DFT results

We ran LDA on the (110) surface of Pt5Pd (space group P4/mmm) (5.9 Å film) (remark: doubtful: it includes the strain energy of another functional's geometry) and found that its surface energy γ is 2.60 J m-2.
When the (010) surface of Au9Sn (space group C2/m) (4.2 Å film) is calculated with HSE06 (remark: doubtful: it includes the strain energy of another functional's geometry), the surface energy γ is 0.89 J m-2.
When a zinc(II) bromide(110) slab (space group I-42d, no. 122) (8.2 Å slab) is calculated with LDA (remark: doubtful: it includes the strain energy of another functional's geometry), the surface energy γ is 0.38 J m-2.
We ran r2SCAN+SOC on a Cu3Ag2(101) slab (space group I4/mmm, no. 139) (8.2 Å slab) (remark: doubtful: it includes the strain energy of another functional's geometry) and found that its surface energy γ is 1.42 J m-2.